Crystal  Method  Remark  Result
P63mc ZnO(10-10) on Pbca HfO2(001)  r²SCAN+rVV10  -  separation work 1.57 J/m²; smallest cross-interface atomic separation 1.94 Å; interface dipole -0.524 eV
Pm-3m CsBr(110) on Fddd SrN6(011)  r²SCAN+rVV10  -  separation work 0.455 J/m²; smallest cross-interface atomic separation 3.11 Å; interface dipole -1.30 eV
F-43m BN(100) on C2/m In2Ge2O7(010)  r²SCAN+rVV10  -  separation work 2.38 J/m²; smallest cross-interface atomic separation 1.39 Å; interface dipole 0.456 eV
R-3m KLaO2(10-14) on Fm-3m SrO(100)  r²SCAN+rVV10  -  separation work 1.33 J/m²; smallest cross-interface atomic separation 2.51 Å; interface dipole -0.239 eV
Fm-3m Cu(110) on Pbca ZnAs(100)  r²SCAN+rVV10  this method failed a lab check: work of separation  separation work 1.88 J/m²
Fm-3m ZrN(100) on P21/m Zn3Mo2O9(10-2)  r²SCAN+rVV10  this method failed a lab check: work of separation  separation work 1.76 J/m²
Fm-3m NaCl(100) on Fd-3m Ge(100)  r²SCAN+rVV10  -  separation work 0.374 J/m²; smallest cross-interface atomic separation 2.91 Å; interface dipole -1.59 eV
P-3m1 PtTe2(0001) on P63/mmc Ta4AlC3(0001)  r²SCAN+rVV10  -  separation work 2.14 J/m²; smallest cross-interface atomic separation 2.72 Å; ΔΦ (PtTe2 relative to Ta4AlC3) -0.410 eV
P42/mnm MgF2(110) on Fm-3m KCl(100)  r²SCAN+rVV10  -  separation work 0.335 J/m²; smallest cross-interface atomic separation 2.81 Å; interface dipole 0.691 eV
CoAl(110) on top of rock salt-structured TiC(001)  r²SCAN+rVV10  -  ideal work of separation (W_sep) 2.79 J/m²; work of adhesion (capped at twice the metal surface energy) 2.79 J/m²; angle of contact 87.4 degrees; interfacial distance 1.58 Å
I4/mmm K2MgH4(001) on Pm-3m BaSnO3(110), coincidence cell 2  r²SCAN+rVV10  -  separation work 0.427 J/m²; smallest cross-interface atomic separation 2.53 Å; interface dipole -1.04 eV
Al(111) on AlF3(01−12) (rhombohedral trifluoride structure)  r²SCAN+rVV10  this method failed a lab check: a work of adhesion's change between two substrates  ideal work of separation (W_sep) 0.500 J/m²; work of adhesion (capped at twice the metal surface energy) 0.498 J/m²; angle of contact 121 degrees